{"formula": "Na3AuC4N4", "sg": "R3c", "xc": "HSE06", "calculated band gap [eV]": 5.58}
{"formula": "Bi2Si2O7", "sg": "C2/m", "case": "at 12 GPa", "xc": "r2SCAN", "calculated band gap [eV]": 3.39}
{"formula": "1T-HfSe2", "case": "-3.6% biaxial strain in the (0001) plane, other dimensions held", "xc": "r2SCAN0", "calculated band gap [eV]": 1.44, "experimental value": "unstrained HfSe2 (P-3m1): band gap 1.13 eV"}
{"formula": "BaO4", "sg": "P2/m", "xc": "SCAN+rVV10", "calculated band gap [eV]": 0.00}
{"formula": "AgZn2AlS3O", "sg": "Cm", "xc": "HSE06", "calculated band gap [eV]": 2.30}
{"formula": "CsTlIn2Cl4", "sg": "P2/m", "xc": "HSE06", "calculated band gap [eV]": 3.05}
{"formula": "MgMoN2", "sg": "P63/mmc", "case": "+2% uniaxial strain along [0001]", "xc": "RS-DDH", "calculated band gap [eV]": 1.39}
{"formula": "Cs3K2AgSb2", "sg": "R-3m", "xc": "TPSSh", "calculated band gap [eV]": 1.57}
{"formula": "ordered Cs0.5Rb0.5SbS0.5Te1.5", "sg": "P1", "xc": "PBE0-1/3", "calculated band gap [eV]": 2.92}
{"formula": "BeS2", "sg": "Pa-3", "xc": "HSE06", "calculated band gap [eV]": 2.61}
{"formula": "BeO2", "sg": "Pa-3", "xc": "ωB97X", "calculated band gap [eV]": 12.40}
{"formula": "Sc3AgGa5", "sg": "P-62m", "xc": "r2SCAN+D3(BJ)", "calculated band gap [eV]": 0.00}